Cu₂P₂Ti in No. 164 by r²SCAN -> ε2^inter(3 eV) 16, ε2^inter(5 eV) 7.4
Pt₃Rh in No. 139 by r²SCAN -> ε2^inter(0.5 eV) 190, ε2^inter(0.75 eV) 81, ε2^inter(1 eV) 56, ε2^inter(1.25 eV) 42, ε2^inter(1.5 eV) 35, ε2^inter(2 eV) 25
AuS₃ScSr in No. 11 by r²SCAN -> ε2^inter(0.5 eV) 9.9, ε2^inter(0.75 eV) 16, ε2^inter(1 eV) 4.0, ε2^inter(1.25 eV) 1.5, ε2^inter(1.5 eV) 1.4, ε2^inter(2 eV) 3.2
Ba₂IrO₆Y in No. 225 by r²SCAN -> ε2^inter(3 eV) 2.1, ε2^inter(5 eV) 0.30
HfNbTa₂ in No. 71 by r²SCAN -> ε2^inter(3 eV) 13, ε2^inter(5 eV) 16
Cr2GaN in P63/mmc by r²SCAN -> ε2^inter(0.5 eV) 17, ε2^inter(0.75 eV) 27, ε2^inter(1 eV) 26, ε2^inter(1.25 eV) 20, ε2^inter(1.5 eV) 25, ε2^inter(2 eV) 20
Pt₂RuSc₃ in No. 123 by r²SCAN -> ε2^inter(3 eV) 9.6, ε2^inter(5 eV) 14
AlAu₄Ga in No. 123 by r²SCAN -> ε2^inter(3 eV) 12, ε2^inter(5 eV) 4.6
GaIn₆ in No. 12 by r²SCAN -> ε2^inter(3 eV) 5.2, ε2^inter(5 eV) 1.2
In₂S₄Sc in No. 74 by r²SCAN -> ε2^inter(0.5 eV) 12, ε2^inter(0.75 eV) 5.8, ε2^inter(1 eV) 1.6, ε2^inter(1.25 eV) 2.8, ε2^inter(1.5 eV) 2.1, ε2^inter(2 eV) 1.5
Ru₅Ta₄V in No. 123 by r²SCAN -> ε2^inter(3 eV) 29, ε2^inter(5 eV) 15
Mg5AuGa4 in P4/mmm by r²SCAN -> ε2^inter(0.5 eV) 138, ε2^inter(0.75 eV) 44, ε2^inter(1 eV) 20, ε2^inter(1.25 eV) 9.9, ε2^inter(1.5 eV) 9.3, ε2^inter(2 eV) 4.7